Simulation summary

At the r²SCAN+rVV10 level, CH₄ on Si(100)-(2×1) with each dimer atom capped by a single Cl (adsorbed without dissociation, 0.85/nm²) shows a closest-contact distance between adsorbate H and surface Cl atoms not bonded to each other of 3.10 Å and a maximum adsorption-induced C–H bond length change of 0.001 Å.